We ran DFT-PBE on Na2LiAgCl4 [R-3m] and found that its volume per atom is 21.6 Å³/atom.
When the Co_Al defect in caesium aluminium hydride [Pnma, no. 62] (1 out of 4) is calculated with DFT-PBE, the energy of substitution is 0.77 eV.
When the (11-20) MgCdS2 surface [R-3m, no. 166] (7.6 Å thick film) is calculated with HSE06@PBE, the EA is 4.02 eV.
We ran DFT-r2SCAN on the N_C defect (site 1 of 5) in 15R-carborundum (1 out of 20) and found that its calculated largest gap near E_F is 1.761 eV and its calculated ε(lowest unoccupied) − ε(highest occupied) is 0.000 eV. In experiments on undoped SiC (15R, R3m), the band gap is 3.0 eV (indirect).